{"compound": "orthorhombic Pr3SbTe2", "space_group": "Immm, orthorhombic", "method": "r²SCAN+rVV10", "remark": "4f moments left out", "net moment [μB/atom]": 0.00}